r2SCAN gives BeSe in F-43m, cubic (under [100] uniaxial tensile stress) (remark: past the first instability in r2SCAN) a bond distance r_Be–Se (bond with the largest elongation, ε_tensile = 45%) of 2.575 Å, a bond distance r_Be–Se (bond with the largest elongation, ε_tensile = 47.5%) of 2.600 Å, a bond distance r_Be–Se (bond with the largest elongation, ε_tensile = 50%) of 2.625 Å, a bond distance r_Be–Se (bond with the largest elongation, ε_tensile = 52.5%) of 2.651 Å, a bond distance r_Be–Se (bond with the largest elongation, ε_tensile = 55%) of 2.675 Å and a bond distance r_Be–Se (bond with the largest elongation, ε_tensile = 57.5%) of 2.700 Å.